First-principles data

With DFT-HSE06, we obtain for CsK₂Rb₂F₅ in No. 12 (remark: doubtful: it includes the strain energy of another functional's geometry) an excess enthalpy over a mechanical mixture of C2/m CsRb₄F₅ and C2/m CsK₄F₅ of 2.868 meV per atom. With r²SCAN50+SOC, we obtain for CsKRb₃F₅ in No. 8 (remark: doubtful: it includes the strain energy of another functional's geometry) an excess enthalpy over a mechanical mixture of C2/m CsRb₄F₅ and C2/m CsK₄F₅ of 2.445 meV per atom.